| compound | symmetry | system | functional | remark | result |
|---|---|---|---|---|---|
| Zr2Ta2GaB6 | P3m1 | (10-13) surface | r²SCAN | - | surface energy σ 2.46 J/m² |
| hexagonal TiB2(10-12) grown on tetragonal InGaSb2(112) [zincblende (110)] | - | - | r²SCAN+rVV10 | this method failed a lab check: work of separation | ideal work of separation 2.31 J/m² |
| P-3m1 Ag2F(01-11) on P-3m1 MgBr2(0001) | - | - | r²SCAN+rVV10 | - | shortest nearest-neighbor distance across the interface 3.07 angstrom; interface dipole (ID) 0.728 eV |
| Ti2Ge | P-62m | - | r²SCAN | - | modulus of elasticity in shear 81 GPa; modulus of elasticity 204 GPa |
| β-Al0.25In0.25Ga1.5O3/β-AlIn0.5Ga0.5O3 on β-AlIn0.5Ga0.5O3(−201) | - | - | a dielectric-dependent hybrid + spin-orbit coupling | - | conduction band offset ΔEc (positive if lower in the first layer) 0.262 eV; computed band gap Eg of the first layer 4.94 eV; computed band gap Eg of the second layer 5.14 eV |
| ZrTa3Re4 | R3m | - | r²SCAN | - | net spin moment 0.00 μB per atom |
| tetragonal ScPO4(100) grown on cubic PbS(110) | - | - | r²SCAN+rVV10 | - | ideal work of separation 0.759 J/m²; shortest nearest-neighbor distance across the interface 2.36 angstrom; interface dipole (ID) 0.834 eV |
| Fm-3m CsF(100) on Fm-3m GeTe(100) | - | - | r²SCAN+rVV10 | - | ideal work of separation 0.256 J/m²; shortest nearest-neighbor distance across the interface 3.91 angstrom; interface dipole (ID) -0.261 eV |
| cubic NaBr(100)/cubic AlP(110) heterojunction | - | - | r²SCAN+rVV10 with HSE06 band edges | - | valence band offset ΔEv (positive if lower in the substrate) -2.27 eV; conduction band offset ΔEc (positive if lower in the substrate) 0.807 eV |
| cubic NaF(100) grown on cubic CaO(100) | - | - | r²SCAN+rVV10 | - | ideal work of separation 0.286 J/m²; shortest nearest-neighbor distance across the interface 2.65 angstrom; interface dipole (ID) -0.398 eV |
| hexagonal TiB2(10-12) deposited on sodalite-type Ca4Al6O13(100) | - | - | r²SCAN+rVV10 with HSE06 band edges | this method failed a lab check: a barrier's change between two metals on one substrate | n-SBH 0.456 eV; p-SBH 5.14 eV |
| InAs–Al0.625Ga0.375As0.4375Sb0.5625 heterointerface, coherently strained to (001)-oriented InP | - | - | HSE06 + spin-orbit coupling | - | conduction band offset ΔEc (positive if lower in the first layer) 1.25 eV; valence band offset ΔEv (positive if lower in the second layer) -0.0768 eV; computed band gap Eg of the first layer 0.319 eV; computed band gap Eg of the second layer 1.49 eV |